First-principles data

| formula | symmetry | system | theory | remark | average inverse relaxation time for phonon-defect scattering at 1.5 THz [ns⁻¹] | average inverse relaxation time for phonon-defect scattering at 2 THz [ns⁻¹] | average inverse relaxation time for phonon-defect scattering at 3 THz [ns⁻¹] | average inverse relaxation time for phonon-defect scattering at 4 THz [ns⁻¹] | average inverse relaxation time for phonon-defect scattering at 6 THz [ns⁻¹] | average inverse relaxation time for phonon-defect scattering at 8 THz [ns⁻¹] |
|---|---|---|---|---|---|---|---|---|---|---|
| zinc-blende BP | F-43m | F on P's site, neutral, F relaxed off the site, 1e20 defects/cm³ | r²SCAN + T-matrix and Boltzmann transport | this method missed its lab check | 0.23 | 0.81 | 6.4 | 140 | 110 | 130 |